DFT results

- molybdenite (MoS2) (P63/mmc), boron substitutional on sulfur: DD-RSH-CAM (remark: may be too deep) ε(0/-) − Ev 0.14 eV, Ec − ε(0/-) 1.33 eV